Computed values

## protonolysis reaction RhCl3 + HN(CH3)2 → Rh(N(CH3)2)Cl2 + HCl in the gas phase
CCSD(T)//ωB97X-D3(BJ) results
remark: the same calculation in ωB97M-V missed its lab check on transition metals' reaction enthalpies; a ground state's spin is unsure
enthalpy of reaction at 298 K: -23.7 kJ mol⁻¹

## Pt(CH$_{3}$O)Cl(CO)$_{2}$ + CH$_{3}$OH → Pt(CH$_{3}$O)$_{2}$(CO)$_{2}$ + HCl (gas-phase protonolysis)
r2SCAN-D4//ωB97X-D3(BJ) results
remark: the same calculation in ωB97M-V missed its lab check on transition metals' reaction enthalpies
enthalpy of reaction at 298 K: 66.8 kJ mol⁻¹